Simulation summary

When cubic Br4 Ge1 Mg4 [P-43m, #215] is calculated with PBE+D3(BJ), the energy of formation is -0.81 eV per atom. When In4P2AsSb [P-4m2] (-0.75% biaxial strain in the (001) plane) is calculated with MACE-MPA-0 (machine-learned potential), the volume is 29.4 Å³ per atom. We ran PET-MAD-S 1.6 (machine-learned potential) on hexagonal Ge1 Si3 Y5 [P63/mcm, #193] and found that its energy of formation is -0.77 eV per atom. When orthorhombic PdIn2Zn intermetallic [Pmm2, #25] is calculated with MACE-MPA-0 (machine-learned potential), the lowest optical phonon at the zone centre (negative if imaginary) is 57.26 cm⁻¹.